BaOs2Ir4P2 [P4/mmm]
functional: DFT-r2SCAN
density ρ: 14.43 g/cm^3
cohesive energy of the solid: 6.44 eV/atom
density of states at the Fermi level: 0.44 per eV per atom

Ni₂Sc₃As₂ [No. 166]
functional: DFT-r2SCAN
remark: the magnetic order is undecided
largest atom-resolved magnetic moment: 0.42 Bohr magnetons
saturation magnetization: 0.06 T
spin polarization ratio at the Fermi energy (absolute value): 14 %
energetic preference for ferromagnetism over the lowest-lying alternative ordering: 0.0 meV per magnetic atom

B3O3N [R32]
functional: DFT-r2SCAN
density ρ: 2.35 g/cm^3
formation energy with respect to competing phases: 95 meV atom⁻¹
cohesive energy of the solid: 6.67 eV/atom

VIBr2 [P-1]
functional: r2SCAN+U+rVV10
theoretical lowest direct bandgap: 1.04 eV